Computed values

Compound  Case  Functional  Remark  Apparent activation barrier, referenced to the gas-phase reactant [eV]
reaction chd* → cyclo[CH2CHCHCHCHCH]* + H* on Mo(110) precovered with 10.7 H per nm²  1.12 nm² cell, chd: 1,3-cyclohexadiene  optB88-vdW//rev-vdW-DF2  the same calculation in rev-vdW-DF2 missed its lab check on clean surfaces' barriers; any barrier to entering the layer is left out  -1.88